detailed balance with unit sticking on optB88-vdW//rev-vdW-DF2 run on SiBr2Cl2 on a tetragonal MoSi2(110) surface terminated by both Mo and Si atoms (remark: the same calculation in rev-vdW-DF2 missed its lab check on binding energies) finished: log10 of the desorption rate constant in s⁻¹ at 200 °C = -7.0, log10 of the desorption rate constant in s⁻¹ at 300 °C = -2.9, log10 of the desorption rate constant in s⁻¹ at 400 °C = -0.1
detailed balance with unit sticking on rev-vdW-DF2 run on adsorbed CH3 on Ru(10-11) (remark: this method missed its lab check on binding energies) finished: log10 of the desorption rate constant in s⁻¹ at 200 °C = -11.1, log10 of the desorption rate constant in s⁻¹ at 300 °C = -6.3, log10 of the desorption rate constant in s⁻¹ at 400 °C = -2.9
detailed balance with unit sticking on RPBE//rev-vdW-DF2 run on CO adsorbed on Mo(321) (remark: the same calculation in rev-vdW-DF2 missed its lab check on binding energies) finished: log10 of the desorption rate constant in s⁻¹ at 200 °C = -0.5, log10 of the desorption rate constant in s⁻¹ at 300 °C = 2.4, log10 of the desorption rate constant in s⁻¹ at 400 °C = 4.4
detailed balance with unit sticking on optB88-vdW//rev-vdW-DF2 run on SiHCl3 adsorbed on Ni-terminated δ-Ni2Si(100) (axes b < a < c) (remark: the same calculation in rev-vdW-DF2 missed its lab check on binding energies; some starts fell apart, so it may be short-lived) finished: log10 of the desorption rate constant in s⁻¹ at 200 °C = 0.9, log10 of the desorption rate constant in s⁻¹ at 300 °C = 3.6, log10 of the desorption rate constant in s⁻¹ at 400 °C = 5.4
detailed balance with unit sticking on r2SCAN+rVV10//rev-vdW-DF2 run on C2H6 adsorbed on Al-terminated γ-TiAl(110) (remark: the same calculation in rev-vdW-DF2 missed its lab check on binding energies; the slab's lower magnetic state isn't used) finished: log10 of the desorption rate constant in s⁻¹ at 200 °C = 12.2, log10 of the desorption rate constant in s⁻¹ at 300 °C = 12.4, log10 of the desorption rate constant in s⁻¹ at 400 °C = 12.4
detailed balance with unit sticking on optB88-vdW//rev-vdW-DF2 run on CHCCHCO adsorbed on Rh(111) (remark: the same calculation in rev-vdW-DF2 missed its lab check on binding energies) finished: log10 of the desorption rate constant in s⁻¹ at 200 °C = -21.3, log10 of the desorption rate constant in s⁻¹ at 300 °C = -14.1, log10 of the desorption rate constant in s⁻¹ at 400 °C = -9.1
detailed balance with unit sticking on optB88-vdW//rev-vdW-DF2 run on HCHO/NiSi(111) with mixed Ni/Si termination (remark: the same calculation in rev-vdW-DF2 missed its lab check on binding energies) finished: log10 of the desorption rate constant in s⁻¹ at 200 °C = -5.7, log10 of the desorption rate constant in s⁻¹ at 300 °C = -1.7, log10 of the desorption rate constant in s⁻¹ at 400 °C = 1.1
detailed balance with unit sticking on RPBE//rev-vdW-DF2 run on Rh(acac)(CO)2 adsorbed on Si-terminated MnP-type RhSi(011) (axes b < a < c), acac: acetylacetonate (remark: the same calculation in rev-vdW-DF2 missed its lab check on binding energies) finished: log10 of the desorption rate constant in s⁻¹ at 200 °C = 9.1, log10 of the desorption rate constant in s⁻¹ at 300 °C = 10.7, log10 of the desorption rate constant in s⁻¹ at 400 °C = 11.8
detailed balance with unit sticking on optB88-vdW//rev-vdW-DF2 run on Ti(CH3)Cl3 adsorbed on Si-terminated C54-TiSi2(111) (remark: the same calculation in rev-vdW-DF2 missed its lab check on binding energies; some starts fell apart, so it may be short-lived) finished: log10 of the desorption rate constant in s⁻¹ at 200 °C = 6.7, log10 of the desorption rate constant in s⁻¹ at 300 °C = 8.6, log10 of the desorption rate constant in s⁻¹ at 400 °C = 9.9
detailed balance with unit sticking on RPBE//rev-vdW-DF2 run on AlHCl2 adsorbate on RuAl(100), Al-terminated (remark: the same calculation in rev-vdW-DF2 missed its lab check on binding energies) finished: log10 of the desorption rate constant in s⁻¹ at 200 °C = -1.2, log10 of the desorption rate constant in s⁻¹ at 300 °C = 2.0, log10 of the desorption rate constant in s⁻¹ at 400 °C = 4.3